| Crystal | Symmetry | System | Theory | Remark | Highest zone-center phonon [cm-1] |
|---|---|---|---|---|---|
| IrNbTa2 | P4/mmm, No. 123 | - | HSE | without LO-TO splitting | 249 |
| IrMoV2 | Fm-3m, No. 225 | - | PET-OMat-S (machine-learned potential) | without LO-TO splitting | 228 |
| RhAg2KF6 | R-3, No. 148 | at the lattice parameters of RbAg2RhF6 | GGA-PBEsol | without LO-TO splitting | 484 |
| SnLiKS2 | C2/m, No. 12 | - | HSE | without LO-TO splitting | 451 |
| W2HfSi2C5 | P3m1 | - | r²SCAN | without LO-TO splitting | 837 |
| Ga4NAs3 | Amm2, No. 38 | - | GFN1-xTB (tight binding) | without LO-TO splitting | 320 |
| Al2BaTe4 | Cccm, No. 66 | - | PET-MAD-S 1.6+D3(BJ) (machine-learned potential) | without LO-TO splitting | 366 |
| LaCuPb | P63mc | - | r²SCAN | without LO-TO splitting | 149 |
| VW3CN | Imm2, No. 44 | (010) biaxial strain, ε = +1.5% | GGA-PBEsol | without LO-TO splitting | 722 |
| ordered Zn1.5Cd0.5InPN4 | P1, No. 1 | - | HSE | without LO-TO splitting | 940 |
| Zn3CaSSe3 | P3m1, No. 156 | - | r²SCAN | without LO-TO splitting | 324 |
| Pb2ScNaO6 | R3, No. 146 | - | GGA-PBEsol | without LO-TO splitting | 565 |
| Na2KH3 | Immm, No. 71 | - | DFT-LDA | without LO-TO splitting | 990 |
| MgRbTeI | P3m1, No. 156 | - | PET-OMAD-S (machine-learned potential) | without LO-TO splitting | 265 |
| PbBr2 | Fm-3m, No. 225 | - | GGA-PBEsol | without LO-TO splitting | 115 |
| Ta3ZrSi4Te4 | I4mm, No. 107 | - | HSE06+D3(BJ) | without LO-TO splitting | 464 |
| Zn3Ni2Y | P6/mmm, No. 191 | - | GGA-PBEsol | without LO-TO splitting | 289 |
| GaB4As3Sb2 | R3m, No. 160 | - | PET-OMat-S (machine-learned potential) | without LO-TO splitting | 671 |
| CrAuO2 | R-3m, No. 166 | at the lattice parameters of AuNiO2 | GGA-PBEsol | without LO-TO splitting | 662 |
| ScAuZnAl | F-43m | - | PBEsol+SOC | without LO-TO splitting | 242 |
| ordered Ga0.5Al1.5PBi | R3m, No. 160 | - | r²SCAN | without LO-TO splitting | 426 |
| AgF | P63/mmc, No. 194 | (0001) biaxial strain, ε = +2.4% | GGA-PBEsol | without LO-TO splitting | 319 |
| Ag2Pb2S3 | C2/m | on the lattice of Na2Pb2S3 | GGA-PBEsol | without LO-TO splitting | 231 |
| ordered Cd0.75Mg0.25Te | P-4m2, No. 115 | - | PET-OMAD-S (machine-learned potential) | without LO-TO splitting | 260 |